{"formula": "CoNi2Zn", "sg": "P4mm", "xc": "GGA-PBEsol", "lattice parameter a [Å]": 2.514, "unit-cell edge length c [Å]": 6.923, "ρ [g/cm^3]": 9.175, "⟨dNN⟩ [Å]": 2.444}
{"formula": "Ca2Sc3S6", "sg": "C2/m", "xc": "r²SCAN", "lattice parameter a [Å]": 6.497, "lattice constant b [Å]": 11.25, "unit-cell edge length c [Å]": 6.810, "ρ [g/cm^3]": 2.867, "⟨dNN⟩ [Å]": 2.639, "β (conventional cell) [deg]": 108.5}
{"formula": "tetragonal Cr2B", "case": "uniaxial strain ε = -1% along [001]", "xc": "r²SCAN", "lattice parameter a [Å]": 5.121, "unit-cell edge length c [Å]": 4.195, "ρ [g/cm^3]": 6.932, "⟨dNN⟩ [Å]": 2.152, "min. B–1NN distance [Å]": 2.098, "d_max from B to its first coordination shell [Å]": 2.180, "experimental value": "unstrained Cr2B (CuAl2 type, I4/mcm): a = 5.18, c = 4.32 Å; unstrained Cr2B (tetragonal, I4/mcm): density = 6.53 g/cm³"}
{"formula": "InTaO4", "sg": "Cmcm", "case": "-0.8% biaxial strain in the (001) plane", "xc": "HSE", "lattice parameter a [Å]": 5.939, "lattice constant b [Å]": 8.861, "unit-cell edge length c [Å]": 6.755, "ρ [g/cm^3]": 6.723, "⟨dNN⟩ [Å]": 1.881, "min. Ta–1NN distance [Å]": 1.803}